Simulation summary

one tin atom on an unsupported GaSe monolayer with one selenium vacancy on the upper side (where it lands from above) was studied in r²SCAN+rVV10, where its Bader partial charge of tin equals 0.16 e, its Sn magnetic moment (Hirshfeld) equals 0.70 μB, its net magnetic moment (spin) equals 2 μB and its shortest Sn–Ga distance d_min equals 2.83 angstrom. Within rev-vdW-DF2, the reaction chain-C6* → 2 CCC* on Si-terminated NiSi2(111) (chain-C6: a chain of bare carbon atoms) (remark: a much lower path may exist) is found to have a stretched C–C distance of the dissociating bond in the transition state of 2.27 angstrom, a magnitude of the TS imaginary frequency with the slab atoms held fixed of 303 cm⁻¹, a net QTAIM charge on the adsorbate in the transition state of -3.87 e and a zero-point energy contribution to the forward activation barrier of -0.12 eV. Bis(ethylcyclopentadienyl)ruthenium adsorbed on a full inhibitor layer of trichloro(propyl)silane (bound by Si(nPr)Cl3 → SiC3H7Cl2* + Cl*; 2.0 per nm²) on bare Cu(111) (1.48 nm² cell) was studied in transition-state theory on r²SCAN+rVV10 (remark: not checked against measurements; with estimated vibrations), where its Arrhenius activation energy of molecular desorption at 250 °C equals 0.73 eV, its log10 of the desorption prefactor of the molecularly adsorbed species in s⁻¹ at 250 °C equals 18.2, its decadic logarithm of the molecular desorption rate constant in s⁻¹ at 150 °C equals 9.5, its decadic logarithm of the molecular desorption rate constant in s⁻¹ at 250 °C equals 11.2 and its decadic logarithm of the molecular desorption rate constant in s⁻¹ at 350 °C equals 12.3. the breakup of surface-bound TiCl3 into surface-bound TiCl2 and Cl fragments on (021)-oriented, Si-terminated C49 TiSi2 (crystal axes chosen so that a < c < b) was studied in optB88-vdW//rev-vdW-DF2 (remark: this method puts whole depositions too far uphill; the surface itself rearranges), where its reaction energy with each species adsorbed separately equals -0.02 eV.